Calculated properties

We ran HISS on AgZnGaS3(010) (Cm) (t_film = 9.5 Å) and found that its computed direct gap E_g,dir is 3.413 eV.
When Cs2PdS2 (Cmc21) is calculated with r²SCAN, the computed direct gap E_g,dir is 1.594 eV.